Hf(CH3O)(MeCp)(CH3) adsorbed on Si-terminated HfSi(210) (axes b < c < a) | rev-vdW-DF2 | Hf-O bond length within the adsorbate 2.09 Å | C-O bond length within the adsorbate 1.43 Å